Simulation summary

[HSE06 hybrid DFT] AgAuNiIn (space group P3m1): energy of formation = 0.12 eV per atom
[DFT-LDA] Si₅Ge₃Sn₂ (space group Cm) (remark: doubtful: it includes the strain energy of another functional's geometry): energy of formation = 0.07 eV per atom
[r2SCAN+D3(BJ)] VTaCSe₂ (space group P3m1): energy of formation = -0.83 eV per atom
[PET-OMat-S (machine-learned potential)] PtCu₂Al₄ (space group C2/m): energy of formation = -0.33 eV per atom
[BEEF-vdW] La3Y2AlO9 (space group P3m1) (remark: doubtful: it includes the strain energy of another functional's geometry): energy of formation = -3.24 eV per atom
[PET-OMat-S (machine-learned potential)] FeZn₁₂ (space group Im3̄): energy of formation = 0.03 eV per atom
[HSE06 hybrid DFT] KBa₂O₆I (space group R3̄): energy of formation = -1.84 eV per atom
[r2SCAN meta-GGA] Au₂HgGeS₄ (space group I4̄2m): energy of formation = -0.12 eV per atom